First-principles data

1. a-GaZnO (Ga:Zn = 5:1), Ga atom (with a share of the trapped electrons; neighbours O at 1.91, 2.09, 2.18 and 2.27 Å; nearest metal Zn at 2.58 Å; 1.52 Å from the defect) at an O vacancy with one H 2.4 Å away (charge -1; as H on metal; the missing O was bonded to 2 Ga and 1 Zn; the metals nearest to the vacant site are Ga at 1.5 Å, Zn at 1.7 Å, Ga at 2.1 Å, Ga at 2.6 Å and Ga at 2.9 Å): LAK ΔSCF on r2SCAN geometries (remark: not checked against measurements; a learned potential made the glass; metals trap two of the electrons; without the cell's charged background, about 0.2 eV higher per unit of positive charge) Ga 2p BE shift vs. mean Ga BE of the defect-free film -0.42 eV
2. non-crystalline In–Ga–Zn oxide with [In]:[Ga]:[Zn] = 3:1:1, Ga atom (with a share of the trapped electrons; neighbours O at 1.90, 1.99, 2.02 and 2.04 Å; nearest metal In at 2.85 Å; 1.82 Å from the defect) at an O vacancy (charge 0; the missing O was bonded to 1 In and 2 Ga; nearest metals In at 1.4 Å, Ga at 1.8 Å, Ga at 2.3 Å, In at 3.5 Å and In at 3.5 Å): HSE06 ΔSCF on r2SCAN geometries (remark: not checked against measurements; a learned potential made the glass; it may ionize in a larger cell) Ga 2p BE shift vs. mean Ga BE of the defect-free film -0.61 eV
3. amorphous In-Ga-Zn oxide (In:Ga:Zn = 10:1:1), Ga atom (neighbours O at 1.80, 1.87, 1.87 and 1.88 Å; nearest metal In at 3.09 Å; 2.67 Å from the defect) at interstitial H (charge +1; as a hydroxyl; nearest metals In at 2.6 Å, Ga at 2.7 Å, In at 2.7 Å, In at 3.3 Å and In at 3.4 Å): LAK ΔSCF on r2SCAN geometries (remark: not checked against measurements; a learned potential made the glass; includes a lasting rearrangement of the glass; without the cell's charged background, about 0.2 eV higher per unit of positive charge) Ga 2p BE shift vs. mean Ga BE of the defect-free film 0.37 eV
4. a-GaZnO (Ga:Zn = 2:1), Ga atom (with a share of the trapped electrons; neighbours O at 1.86, 1.88 and 2.03 Å; nearest metal Ga at 2.72 Å; 1.51 Å from the defect) at an O vacancy (charge 0; the missing O was bonded to 2 Ga and 1 Zn; nearest metals Ga at 1.5 Å, Ga at 1.7 Å, Zn at 2.6 Å, Zn at 3.2 Å and Ga at 3.6 Å): LAK ΔSCF on r2SCAN geometries (remark: not checked against measurements; a learned potential made the glass) Ga 2p BE shift vs. mean Ga BE of the defect-free film -0.12 eV
5. a-InGaO (In:Ga = 1:5), Ga atom (neighbours O at 1.85, 1.85 and 1.95 Å; H at 1.54 Å; nearest metal In at 2.95 Å; 1.54 Å from the defect) at an O vacancy holding one H (charge -1; as H on metal; the missing O was bonded to 1 In and 2 Ga; nearest metals In at 1.8 Å, Ga at 2.0 Å, Ga at 2.2 Å, Ga at 3.3 Å and Ga at 3.5 Å): HSE06 ΔSCF on r2SCAN geometries (remark: not checked against measurements; a learned potential made the glass; metals trap two of the electrons, and in HSE06 such forms are almost never as stable as charge +1; without the cell's charged background, about 0.2 eV higher per unit of positive charge) Ga 2p BE shift vs. mean Ga BE of the defect-free film -0.45 eV
6. amorphous Al₂O₃/amorphous InGa₃Zn₂O₈ heterostructure, Ga atom (bonded to 4 O at 1.80 to 1.87 Å; 2.0 Å from the defect's centre; 5.2 Å into the amorphous InGa3Zn2O8 from the interface) at an O vacancy (charge +2; 6.5 Å into the amorphous InGa3Zn2O8 from the interface) in a stack: HSE06 ΔSCF (remark: atoms' shifts narrowly missed their lab check; one small model of the interface; includes a wider rearrangement of the stack; atoms move off their sites) Ga 2p core-level shift with respect to the mean binding energy in the interior of a-InGa₃Zn₂O₈ without the defect 0.97 eV
7. amorphous Ga₂O₃, Ga atom (with a share of the trapped electrons; neighbours O at 1.91, 1.95 and 1.97 Å; nearest metal Ga at 2.50 Å; 1.67 Å from the defect) at an O vacancy holding one H (charge -1; as H on metal; the missing O was bonded to 3 Ga; nearest metals Ga at 1.7 Å, Ga at 1.9 Å, Ga at 2.1 Å, Ga at 3.1 Å and Ga at 3.3 Å): LAK ΔSCF on r2SCAN geometries (remark: not checked against measurements; a learned potential made the glass; metals trap two of the electrons; includes a lasting rearrangement of the glass; without the cell's charged background, about 0.2 eV higher per unit of positive charge) Ga 2p BE shift vs. mean Ga BE of the defect-free film -0.13 eV
8. amorphous In-Ga oxide (In:Ga = 2:1), metal with a share of the trapped electrons at an O vacancy holding one H (charge -1; with two electrons trapped on metals): LAK ΔSCF on r2SCAN geometries (remark: not checked against measurements; a learned potential made the glass; without the cell's charged background, about 0.2 eV higher per unit of positive charge; most sites may ionize in a larger cell; some sites aren't minima in HSE06; some sites include a lasting rearrangement of the glass; most sites are probably less stable than at charge +1) mean Ga 2p core-level binding-energy shift over 16 Ga sites (relative to the Ga mean in the defect-free film) -0.63 eV, minimum Ga 2p core-level binding-energy shift over 16 Ga sites (relative to the Ga mean in the defect-free film) -1.01 eV, Ga 2p BE shift vs. the defect-free film's Ga mean (highest of 16 sites occupied by Ga) -0.38 eV, average Ga 2p binding energy shift of the 11 Ga atoms coordinated by 3 O, with respect to the Ga average in the defect-free film -0.61 eV, average Ga 2p binding energy shift of the 4 Ga atoms coordinated by 4 O, with respect to the Ga average in the defect-free film -0.65 eV, mean In 3d core-level binding-energy shift over 26 In sites (relative to the In mean in the defect-free film) -0.42 eV